DFT results

Ag6 Ga1 In1 Sr2 (space group C2/m, no. 12)
functional: r2SCAN meta-GGA
mean Bader charge on strontium atoms: 1.44 e
mean Bader charge on silver atoms: -0.47 e
mean Bader charge on indium atoms: -0.08 e
mean Bader charge on gallium atoms: -0.01 e